Calculated properties

[DFT (r2SCAN)] alpha-quartz silicon dioxide (space group P3₂21, trigonal), Si-site As paired with Si-site Mg, net charge -1 e (remark: such values missed their lab check): O 1s binding energy shift relative to defect-free bulk in the initial-state approximation (single atom 4.4 Å from the defect centre) = -1.15 eV, O 1s binding energy shift relative to defect-free bulk in the initial-state approximation (single atom 4.5 Å from the defect centre) = -1.11 eV, Si 2p binding energy shift relative to defect-free bulk in the initial-state approximation (single atom 4.6 Å from the defect centre) = -0.12 eV, O 1s binding energy shift relative to defect-free bulk in the initial-state approximation (single atom 5.0 Å from the defect centre) = -0.76 eV
[DFT (r2SCAN)] ordered Hf₀.₅Zr₀.₅O₂ (space group Pc, monoclinic), Hf-site Mg paired with a missing O atom, polar orthorhombic, layer-by-layer Hf/Zr ordering on (001), defect charge -2, O site (nearest neighbors: 2 Hf at 2.13–2.25 Å, 2 Zr at 2.13–2.26 Å) (remark: such values missed their lab check): O 1s binding energy shift relative to defect-free bulk in the initial-state approximation (single atom 1.9 Å from the defect centre) = -0.63 eV, average change in oxygen 1s binding energy from its perfect-crystal value for 2 atoms 2.1 Å from the defect center (initial-state approximation) = -0.68 eV, O 1s BE shift vs. the defect-free crystal in the initial-state approximation (single atom 2.9 Å from the defect centre, 3rd highest in value of 3 environments at this distance) = -0.66 eV, initial-state O 1s core-level shift (ΔBE) from pristine bulk for one atom in the shell 2.9 Å from the defect center, ranked 2nd of the shell's 3 site classes by decreasing value = -0.59 eV, initial-state O 1s BE shift vs. pristine bulk (one atom at 2.9 Å from the defect center, highest-valued of 3 distinct environments there) = -0.15 eV, O 1s binding energy shift relative to defect-free bulk in the initial-state approximation (single atom 3.1 Å from the defect centre) = -0.26 eV
[DFT (r2SCAN)] monoclinic hafnium dioxide (space group P2₁/c, monoclinic), O-site C paired with Hf-site Si, charge state +2, at the O site coordinated by 3 Hf at 2.04–2.14 Å (remark: such values missed their lab check): average change in oxygen 1s binding energy from its perfect-crystal value for 2 atoms 3.1 Å from the defect center (initial-state approximation) = 0.52 eV, O 1s binding energy shift from the defect-free crystal in the initial-state approximation, for one atom 3.4 Å from the defect centre (lower value of 2 site types at this distance) = 0.30 eV, initial-state chemical shift of the oxygen 1s binding energy, referenced to the perfect lattice, for the atom with the higher value of 2 distinct kinds lying 3.4 Å from the centre of the defect = 0.53 eV, O 1s binding energy shift relative to defect-free bulk in the initial-state approximation (single atom 3.5 Å from the defect centre) = 0.74 eV, O 1s binding energy shift relative to defect-free bulk in the initial-state approximation (single atom 4.2 Å from the defect centre) = 0.36 eV, O 1s binding energy shift relative to defect-free bulk in the initial-state approximation (single atom 5.3 Å from the defect centre) = 0.66 eV